Calculated properties

compound; space group; case; method; result; measured
Li2Pd3As2O12; P2/m; -; r2SCAN; volume 11.6 Å³/atom; -
Mn2TiRuO6; R3; -; r2SCAN+U; energy above competing phases 47 meV/atom; -
HoAgSe2; P21/c; -; r2SCAN; volume 22.8 Å³/atom; -
NpNiB4; Pbam; temperature: 1600; PET-OMat, by classical dynamics at 300 K; linear thermal expansion at 300 K in dynamics under a universal potential 10.7 10⁻⁶/K; -
CrNbVO6; Pc; -; r2SCAN+U; volume 10.6 Å³/atom; -
LuCu5S4; P2/c; -; r2SCAN; "density 6.24 g/cm³; cohesive energy 4.29 eV/atom"; LuCu5S4 (hexagonal Cu5RTe4 type): density = 5.77 g/cm³ (direct density measurement)
NaGe2N3; Cmc21; -; r2SCAN; volume 12.2 Å³/atom; -
GdZnBr5; P4/n; -; r2SCAN; "largest atomic moment 6.97 μB; magnetisation 0.00 T; lead of parallel spins over the best other order -1 meV per magnetic atom"; -
TlAlAs2O6; P312; -; r2SCAN+rVV10; volume 14.2 Å³/atom; -
WReB; Fmmm; -; r2SCAN; "density 17.78 g/cm³; energy above competing phases 49 meV/atom; cohesive energy 7.48 eV/atom; states at Fermi level 0.56 per eV per atom"; -
Bi2Sn5As2Te5; R-3m; -; r2SCAN+rVV10; net moment 0.00 μB/atom; -
Rb2PdCl5; I4/mmm; -; HSEsol; net moment 0.00 μB/atom; -
Bi2AlTe2Br5; P-1; -; HSE06; calculated least direct gap 1.97 eV; -
PbFeO3; Pm-3m; -; r2SCAN; volume 11.5 Å³/atom; -
Li4RhO4; P42/mnm; -; r2SCAN; "largest atomic moment 1.44 μB; magnetisation 0.36 T; lead of parallel spins over the best other order 7 meV per magnetic atom"; -
La2O2Te; I4/mmm; -; HSE06; calculated band gap 2.77 eV; -